At the HSE06 hybrid DFT level, zirconium molybdate [P-31c] shows a calculated layer band gap of 4.96 eV.
According to r2SCAN+rVV10 with HSE06 band edges, a native Dy interstitial in KDyS2 [R-3m] (remark: further charges may be stable) has a unpaired electrons outside 4f shells (charge +3) of 0.00, a unpaired electrons outside 4f shells (charge +2) of 1, a unpaired electrons outside 4f shells (charge +1) of 2 and a unpaired electrons outside 4f shells (charge 0) of 3.
At the r2SCAN with HSE06 band edges level, a native N interstitial in ordered Ga0.25Al0.75N [P-43m] (in the growth limit that most favours this defect) (remark: further charges may be stable) shows a formation energy with Fermi level in mid gap of 5.88 eV.
According to r2SCAN meta-GGA, the (110) facet of Y3In5 [Cmcm] (In termination above In and 2 Y) has a tensile surface stress averaged over directions of 0.8 N/m.
At the HSE06 hybrid DFT level, the (001) facet of yttrium molybdate [Pba2] (O termination above Mo and O, from the bulk band edges) shows an ionization energy of 9.92 eV.
According to r2SCAN with HSE06 band edges, a Si-for-Al substitution in Ag2AlBS4 [I-4] (in the growth limit that most favours this defect) (remark: further charges may be stable) has a formation energy with Fermi level at valence band top (charge +1) of -0.48 eV and a formation energy with Fermi level at valence band top (charge -1) of 4.13 eV.
According to r2SCAN meta-GGA, the (0001) surface of Zr6ON [R32] (ending in 3 Zr over O, 3 Zr and N) has a work function of 4.30 eV.
At the r2SCAN meta-GGA level, a random solid solution of Cu0.125Zn0.875O [P63mc] shows a mean sizes of spin moments in atomic spheres (Cu) of 0.64 μB.